Calculations on half-Heusler MgPtSb (F-43m) with r2SCAN meta-GGA yield a structural energy difference, PbFCl prototype minus this structure of 239 meV atom⁻¹.